Calculated properties

ordered NiGe0.125Si0.875 (P-1, triclinic)
functional: r2SCAN+rVV10
adhesion energy per unit area on Al(111) calculated with r2SCAN+rVV10: 2.88 J m-2
interface energy with Al(111) (r2SCAN+rVV10): 0.35 J m-2
r2SCAN+rVV10 wetting ratio with Al(111): 1.313

L12 Al3Dy
functional: r2SCAN+rVV10
adhesion energy per unit area on Al(111) calculated with r2SCAN+rVV10: 2.36 J m-2